Calculated properties

## As2IrMnSr (space group I-4m2, #119)
r²SCAN results
plasma frequency: 2.49 eV
rms Fermi velocity: 3.30 ×10⁵ m/s
resistivity times mean free path: 27.9 ×10⁻¹⁶ Ω m²
lowest plasma frequency: 2.08 eV
highest plasma frequency: 2.66 eV
resistivity times mean free path along best axis: 24.4 ×10⁻¹⁶ Ω m²

## Ge4Pd5Pt4 (space group I4/m, #87)
r²SCAN results
electrons per atom (filled shells, Pd 4d): 9.3
band centre from the Fermi level (filled shells, Pd 4d): -3.18 eV
electrons per atom (filled shells, Pt 5d): 9.0
band centre from the Fermi level (filled shells, Pt 5d): -3.67 eV
electrons per atom (filled shells, Ge 4s): 1.4
band centre from the Fermi level (filled shells, Ge 4s): -9.76 eV

## IrTa3Zr2 (space group P63/mmc, #194)
r²SCAN results
colour CIELAB (L*): 82
colour CIELAB (a*): 0.00
colour CIELAB (b*): 7
colour CIELAB (C*): 7

## N2Se2Te (space group C2/m, #12)
r2SCAN+rVV10 results
formation energy: 0.01 eV/atom

## O9Sr2Ta5 (space group P4/mmm, #123)
r²SCAN results
states at Fermi level with spin-orbit coupling: 0.13 per eV per atom

## GaPt5Sc2 (space group Pbam, #55)
r²SCAN results
volume: 15.8 Å³/atom

## MoPdTi6 (space group I4/mmm, #139)
r²SCAN results
calculated band gap: 0.00 eV

## Al2Ga2Zn3 (space group P-1, #2)
r²SCAN results
wavelength (dip in reflectance): 570 nm
reflectance (dip in reflectance): 77 %

## HfO8P2Sr (space group C2/c, #15)
r²SCAN results
distance to the next valence band: 0.00 eV

## Ge2Rh2Sr (space group I4/mmm, #139)
r²SCAN results
permittivity at 633 nm (ε1): 1.4
permittivity at 633 nm (ε2): 15

## C3H4N6O (space group P21/c, #14)
HSE06 results
calculated band gap: 4.20 eV

## In3Mg2Rh2 (space group C2/m, #12)
r²SCAN results
unscreened plasma energy of free electrons: 4.71 eV
least unscreened plasma energy over polarisations: 3.68 eV
lowest plasmon: 13.39 eV
plasmonic quality −ε1/ε2 at 633 nm: 0.10
sunlight absorbed by an opaque piece: 40 %
daylight through a 10 nm film: 28 %

## C12H18BaN8O10 (space group C2, #5)
r2SCAN+rVV10 results
formation energy: -0.50 eV/atom

## F6ScY (space group Fm-3m, #225)
r²SCAN results
formation energy: -4.32 eV/atom

## BaSSe2Ti (space group P4/mmm, #123)
r2SCAN+rVV10 results
interband ε2 (0.5 eV): 3.5
interband ε2 (0.75 eV): 8.0
interband ε2 (1 eV): 11
interband ε2 (1.25 eV): 10
interband ε2 (1.5 eV): 12
interband ε2 (2 eV): 22

## Ce6Ni6P17 (space group I-43m, #217)
r²SCAN results
plasma frequency: 1.20 eV
rms Fermi velocity: 1.55 ×10⁵ m/s
resistivity times mean free path: 64.9 ×10⁻¹⁶ Ω m²
spin polarisation of current: -11 %

## MgPt2Ti (space group P4/mmm, #123)
r²SCAN results
calculated band gap: 0.00 eV

## Zr5AuSb3 (space group P63/mcm)
r²SCAN results
formation energy: -0.83 eV/atom

## AsMnO6Pd (space group C2/c, #15)
r2SCAN+U results
remark: elastically unstable
elastic constant (C46): 56.4 GPa

## AgLa2Ni (space group P21/m, #11)
r²SCAN results
remark: metallic, and in good metals electrons carry most of the heat
bulk over shear modulus: 5.01
longitudinal sound speed: 3.04 km/s
transverse sound speed: 1.21 km/s
mean sound speed: 1.37 km/s
Debye temperature: 138 K
minimum lattice thermal conductivity: 0.35 W/(m K)

## Cr3FeV4 (space group P4/mmm, #123)
r2SCAN + spin-orbit coupling results
magnetic anisotropy constant: 0.030 MJ/m³
magnetic anisotropy energy: 0.0023 meV per magnetic atom
spin magnetisation: 0.16 T

## Ga2MgSe2Te2 (space group C2, #5)
HSE06 results
calculated band gap: 2.39 eV

## Ba3NaO20Si6Sm3 (space group Ama2, #40)
r²SCAN results
mean Bader basin volume (Na): 9.7 Å³
mean Bader basin volume (Ba): 24.9 Å³
mean Bader basin volume (Sm): 15.3 Å³
mean Bader basin volume (Si): 2.8 Å³
mean Bader basin volume (O): 16.9 Å³

## Sb3Si3Ti10 (space group P-62m, #189)
r²SCAN results
permittivity at 633 nm (ε1): 1.2
permittivity at 633 nm (ε2): 22